First-principles data

At the PET-OMat-S (machine-learned potential) level, tetragonal Y2CoNi4Si3 in P-4m2, no. 115 (uniaxially strained by -1% along [100]) shows a volume per atom of 14.7 A^3/atom.
At the DFT-PBEsol level, orthorhombic BeHg3Se2Te2 in Cmm2, no. 35 shows a volume per atom of 28.2 A^3/atom.